compound	space group	system	observed	method	remark	result
ordered Hf0.5Ti0.5O2	Cm	neutral hafnium vacancy (V_{Hf}) (site 2 of 2), periodic cell with 36 atoms	-	r2SCAN+D3(BJ)	-	net spin magnetization integrated over the cell 4 μ_B; maximum local spin moment 0.677 μ_B
Au4In7Bi	Amm2	Sn substituting for In (site 5 of 5), 7.14% Sn	-	PBE	-	cell parameter a 4.756 Å; cell parameter along the b axis 9.581 Å; c lattice constant 13.44 Å; average of the 4 shortest interatomic distances from the doping site 2.914 Å; per-atom volume change ΔV/V0 0.433 %
silver monochloride (AgCl)	P63mc	(10-10) slab, d_slab = 14.5 Å	AgCl (Fm-3m): ionisation energy = 7.55 eV (UPS)	HSE06@PBE	-	ionization potential (IP) 7.49 eV
trigonal GST147	-	-	-	PBE	-	calculated energy gap between occupied and unoccupied states 0.000 eV
Zr2GeSi3	C2/m	-	-	PBE	-	mean atomic volume 17.2 Å³/atom
TiSnS4 (titanium tin sulfide)	-	substitutional arsenic on the sulfur site (As_{S}) (next to 1 Sn and 2 Ti) in a sheet, -3% in-plane biaxial strain, 1 in 24 substituted	-	PBE	doubtful	work function Φ 5.42 eV
ordered Mg0.5Zn0.5Se(11-20) surface	R3m	d_slab = 4.1 Å	-	PBE+D3	-	specific surface energy 0.56 J/m²
GeSb2Se4	R3m	neutral selenium antisite on the germanium site (Se_{Ge}), supercell size: 28 atoms, reference: pure elements	-	vdW-DF	doubtful: it includes the strain energy of another functional's geometry	defect formation enthalpy ΔHf 1.57 eV
In2GaP3 (indium gallium phosphide)	Imm2	(100) slab, d_slab = 6.0 Å	-	PET-OMAD-S (machine-learned potential)	-	specific surface energy 0.76 J/m²
GaAlAs2	P3m1	(11-20) surface, 8.0 Å film	-	PBEsol	-	specific surface energy 0.67 J/m²
NbMoCN(11-20) surface	P63mc	d_slab = 7.3 Å	-	PBE	-	average nearest-neighbour interatomic distance 2.107 Å; film thickness t from the outermost nuclear positions 5.691 Å; minimum distance between any two atoms 1.995 Å
TaNbGa6	Cmme	(110) surface, 9.2 Å film	-	PBE	-	specific surface energy 1.21 J/m²
tetragonal yttrium oxide fluoride(100) surface	-	d_slab = 7.6 Å	-	LDA	-	ionization potential (IP) 5.63 eV
TeSe3	Im-3m	-	-	PBEsol	-	N(E) within ~0.4 eV of EF 0.549 states/eV per atom
Li2AgIn intermetallic	F-43m	(110) slab, d_slab = 6.9 Å	-	SevenNet-l3i5 (machine-learned potential)	-	specific surface energy 0.53 J/m²
ordered Sn0.1Ge0.1Si0.8C	Pm	-	-	PET-MAD-S 1.6 (machine-learned potential)	-	polycrystalline shear modulus in the Voigt-Reuss-Hill approximation 159.4 GPa; isotropic Young's modulus in the Voigt–Reuss–Hill (VRH) scheme 377.2 GPa; highest phonon frequency at q = 0 for the cell used in the calculation 916.7 cm^-1; ΔE_mix vs. R3m SnSi4C5 and R3m GeSi4C5 2.098 meV/atom